Computed values

Within PET-MAD-S 1.6 (machine-learned potential), ordered Cd0.5Hg0.5Se (#156) is found to have a ΔEf of -0.51 eV/atom.